DFT results

Q: What does r2SCAN meta-GGA give for Ga-doped 4H-SiC (P6₃mc, 1.56% of C sites substituted, 7.6×10²⁰ cm⁻³) (periodic array of neutral dopants, site beside 4 Si (hexagonal), at the undoped r2SCAN lattice, site symmetry 3m, no spin-orbit coupling) (remark: not checked against measurements; another form is close in energy, and other methods may prefer it)?
A: The calculated mean energy of the minority-spin Ga p level in the gap (above the valence band edge) is 1.09 eV, the calculated bottom of the minority-spin Ga p level in the gap (above the valence band edge) is 0.79 eV, the calculated top of the minority-spin Ga p level in the gap (above the valence band edge) is 1.43 eV, the filling of the minority-spin Ga p level in the gap is 67 % and the share on Ga of the minority-spin Ga p level in the gap is 30 %.